We ran r²SCAN on Sn2LaBa3O9 (P-3m1, no. 164) and found that its total spin mag. moment incl. SO coupling is 0.99 μB per formula unit.

When TiCuKTeSe2 (Cmcm, no. 63) is calculated with r²SCAN+rVV10, the calculated band gap is 0.00 eV.